Calculated properties

Within PBEsol, kesterite Ag₂S₄SiZn (-0.8% uniaxial strain along [110]) is found to have a lowest optical-branch frequency at the BZ center (negative for an imaginary mode) of 31.67 cm-1.
Hf₂Ir (I4/mmm) was studied in PBEsol, where its lowest optical-branch frequency at the BZ center (negative for an imaginary mode) equals 115.1 cm-1, its ab-plane electron-phonon resistivity at 300 K equals 29.18 micro-ohm cm, its phonon contribution to the c-axis resistivity at 300 K equals 26.19 micro-ohm cm and its conduction-electron mean free path at 300 K equals 5.785 nm.
FGaS (R3m) was studied in BEEF-vdW, where its lowest optical-branch frequency at the BZ center (negative for an imaginary mode) equals 95.95 cm-1.
Ga₃Ir₂Pd (P4/mmm) (+1.5% shear strain between [100] and [001]) was studied in HSE06, where its lowest optical-branch frequency at the BZ center (negative for an imaginary mode) equals 47.76 cm-1.
Within PET-OMat-S (machine-learned potential), NbSnTi₂ (P4/mmm) is found to have a lowest optical-branch frequency at the BZ center (negative for an imaginary mode) of 135.2 cm-1.
Within PET-OMat-S (machine-learned potential), As₂PSc₆Se₃ (C2/m) (+2.4% uniaxial strain along [100]) is found to have a lowest optical-branch frequency at the BZ center (negative for an imaginary mode) of 91.78 cm-1.
Within HSE06, NaRa2O6Br (Fm-3m) (-0.5% biaxial strain in the (001) plane) is found to have a lowest optical-branch frequency at the BZ center (negative for an imaginary mode) of 90.80 cm-1.
Ag₂S₃SeSiZn (Cm) (on the lattice of Ag2CdSiS3Se) was studied in PBEsol, where its lowest optical-branch frequency at the BZ center (negative for an imaginary mode) equals 48.29 cm-1.
Within PBEsol, CdHg2Zn2Se5 (R3m) (+2.4% biaxial strain in the (0001) plane) is found to have a lowest optical-branch frequency at the BZ center (negative for an imaginary mode) of 19.23 cm-1.
Within LDA, LuRhH6 (R-3m) is found to have a lowest optical-branch frequency at the BZ center (negative for an imaginary mode) of 60.87 cm-1.
Within GFN1-xTB (tight binding), ordered Ge₀.₇Si₀.₃ (Imm2) is found to have a lowest optical-branch frequency at the BZ center (negative for an imaginary mode) of 53.65 cm-1.
L12 Fe3Ga (Pm-3m) (+2% biaxial strain in the (001) plane) was studied in PET-OMat-S (machine-learned potential), where its lowest optical-branch frequency at the BZ center (negative for an imaginary mode) equals 170.5 cm-1.
N₃Nb₂Ti (P6₃/mmc) was studied in PBEsol, where its lowest optical-branch frequency at the BZ center (negative for an imaginary mode) equals 72.31 cm-1, its ab-plane electron-phonon resistivity at 300 K equals 25.93 micro-ohm cm, its phonon contribution to the c-axis resistivity at 300 K equals 24.15 micro-ohm cm, its electron-phonon coupling constant λ equals 0.313 and its conduction-electron mean free path at 300 K equals 7.428 nm.
NaO₄OsRb (I4̄) was studied in WC, where its lowest optical-branch frequency at the BZ center (negative for an imaginary mode) equals 89.14 cm-1.
Within PBEsol, MgBe2ZnS4 (P-42m) (-1% biaxial strain in the (001) plane) is found to have a lowest optical-branch frequency at the BZ center (negative for an imaginary mode) of 112.4 cm-1.
RbNa4AuP2 (R-3m) was studied in r2SCAN, where its lowest optical-branch frequency at the BZ center (negative for an imaginary mode) equals 46.68 cm-1.
Within PBEsol, monoclinic WO3 (P21/c) (remark: doubtful: the cells may differ in a second way, such as a distortion that only some of them made, so their differences needn't come from the stated change) is found to have a lowest optical-branch frequency at the BZ center (negative for an imaginary mode) of 27.11 cm-1.
Within r2SCAN+D3(BJ)-ATM, CsCuK₄O₂Se (P4/mmm) (+1.5% uniaxial strain along [001]) is found to have a lowest optical-branch frequency at the BZ center (negative for an imaginary mode) of 52.23 cm-1, a mean high-frequency relative permittivity of 3.202 and a directionally averaged long-wavelength refractive index of 1.789.
Within r2SCAN, Hf₂IrMn₃ (R3̄m) (remark: not the ground state) is found to have a lowest optical-branch frequency at the BZ center (negative for an imaginary mode) of 99.34 cm-1.
Within vdW-DF3-opt2, Hf2WIn (P4/mmm) is found to have a lowest optical-branch frequency at the BZ center (negative for an imaginary mode) of 96.44 cm-1.
CdMg₂Te₅Zn₂ (R3m) was studied in PET-OMat-S (machine-learned potential), where its lowest optical-branch frequency at the BZ center (negative for an imaginary mode) equals 21.51 cm-1, its directionally averaged lattice thermal conductivity κL at 300 K equals 4.039 W m-1 K-1, its phonon thermal conductivity κph in the plane normal to c at 300 K equals 4.557 W m-1 K-1 and its direction-averaged lattice contribution to the thermal conductivity at 300 K with every element isotopically pure equals 4.138 W m-1 K-1.
MoNi (Pmma) was studied in HSEsol, where its lowest optical-branch frequency at the BZ center (negative for an imaginary mode) equals 56.03 cm-1.
Within r2SCAN, SrCa2As2 (P-3m1) is found to have a lowest optical-branch frequency at the BZ center (negative for an imaginary mode) of 97.98 cm-1, a mean high-frequency relative permittivity of 6.425, a directionally averaged long-wavelength refractive index of 2.535 and a Δn (ne − no) of 0.080.
Ga₄O₁₀Pb₃Sr (P1) was studied in PBEsol, where its lowest optical-branch frequency at the BZ center (negative for an imaginary mode) equals 35.16 cm-1, its mean high-frequency relative permittivity equals 5.560 and its directionally averaged long-wavelength refractive index equals 2.358.